Computed values

Task: estimate the HSE06 (on a learned potential's structures, which DFT didn't relax again where its forces were small, with any size correction from that potential's own relaxations, and in HSE06's lattice) result for Hf2Mn2CeO8 (#12) (ion: O, by: vacancy, directions: 1) (remark: here with no correction for the supercell's size).
Answer: migration barrier for O by vacancies along the easiest path, by HSE06 0.33 eV

Q: What does HSE06 (on a learned potential's structures, which DFT didn't relax again where its forces were small, with any size correction from that potential's own relaxations, and in HSE06's lattice) give for ZnLi4TeO6 (#43) (remark: here with no correction for the supercell's size)?
A: The migration barrier for O by vacancies along the easiest path, by HSE06 is 2.19 eV.

Q: What does a search for hops corrected in HSE06 (with a learned potential, which alone relaxed some or all structures) give for Cu2TiO3 (Pccm) (ion: O, by: vacancy, directions: 1)?
A: The migration barrier for O by vacancies along the easiest path, by HSE06 is 0.13 eV.

Task: estimate the a search for hops corrected in HSE06 (with a learned potential, which alone relaxed some or all structures) result for Cs2BaO2 (R-3m) (ion: O, by: vacancy, directions: 1) (remark: here with no correction for the supercell's size).
Answer: migration barrier for O by vacancies along the easiest path, by HSE06 0.46 eV